DFT results

With r²SCAN, we obtain for N replacing O adjacent to P replacing Si in low quartz (SiO2) (charge state 0) a 3-atom average of the O net atomic charge (Bader) at 2.0 Å from the defect center of -1.59 e, a Bader charge of one Si atom 2.3 Å from the defect center of 3.20 e, a Bader charge of one O atom 3.0 Å from the defect center of -1.62 e, a Bader charge of one Si atom 3.1 Å from the defect center of 3.23 e, a 2-atom average of the O net atomic charge (Bader) at 3.3 Å from the defect center of -1.62 e and a 2-atom average of the Si net atomic charge (Bader) at 3.4 Å from the defect center of 3.23 e.